Calculated properties

Q: What does GGA-PBE give for the (11-20) surface plane of hexagonal rhodium germanide (space group P63mc) (7.4 Å film)?
A: The density of states within about 0.4 eV of the Fermi level is 0.501 states/eV per atom.

Task: estimate the PBE0@PBE result for the (11-20) surface plane of trigonal MgSe2Zn (space group P3m1) (8.3 Å film).
Answer: calculated smallest direct gap 3.988 eV

When NbC (Fm-3m) is measured, a = 4.469 Å (NaCl type, 293 K) and the density is 7.788 g/cm³.
Task: estimate the GGA-PBEsol result for rock-salt niobium carbide.
Answer: lattice constant a 4.443 Å, density 7.946 g/cm³, mean distance to the nearest neighbour 2.221 Å and shortest distance between two atoms 2.221 Å

Task: estimate the GGA-PBEsol result for MgCd2Zn3O6 (space group R3).
Answer: density 5.718 g/cm³, mean distance to the nearest neighbour 1.996 Å, lattice constant a 5.797 Å, lattice constant c 16.20 Å, mean distance from Mg to its 4 nearest neighbours 1.956 Å and mean distance from Cd to its 4 nearest neighbours 2.163 Å

Task: estimate the SCC-DFTB (tight binding) result for the (0001) surface plane of hexagonal close-packed silver (4.7 Å film).
Answer: density of states within about 0.2 eV of the Fermi level 0.345 states/eV per atom

In experiments on PbS (Fm-3m), the ionisation energy is 5 eV (photoemission threshold).
Task: estimate the GGA-PBEsol result for the (001) surface plane of rock-salt lead sulfide (8.8 Å film).
Answer: ionization potential 4.41 eV

Task: estimate the LAK result for orthorhombic GeO8Si3 (space group Immm).
Answer: calculated smallest direct gap 5.016 eV

Q: What does HSE06 give for the (11-20) surface of In2Ga2P3As (space group R3m) (4.1 Å film)?
A: The calculated smallest direct gap is 2.644 eV.

Q: What does PET-OMat-S (machine-learned potential) give for Rb3KSe2Br12 (space group P-4m2)?
A: The highest zone-centre vibration of the computed cell is 210.3 cm⁻¹ and the energy of mixing from K2SeBr6 and Rb2SeBr6 in the Fm-3m structure is 0.267 meV/atom.

Q: What does GGA-PBE give for neutral germanium on the chromium site in a sheet of Cr2GeSe6Si (30-atom cell) (remark: doubtful: the moment doesn't fit the electron count, so bands are partly filled on this k-mesh)?
A: The net spin moment of the cell is 14.5 μB and the largest spin moment on one atom is 2.858 μB.

Task: estimate the BLYP result for gold incorporated on the magnesium sublattice (site 2 of 3) in tetragonal GaLiMg6O8 (space group P4/mmm) (1 in 12).
Answer: calculated widest gap near the Fermi level 0.925 eV and calculated gap between filled and empty levels 0.000 eV

Task: estimate the PET-OMat-S (machine-learned potential) result for phosphorus incorporated on the selenium sublattice in rock-salt lanthanum monoselenide (space group Fm-3m) (1 in 16).
Answer: substitution energy 0.44 eV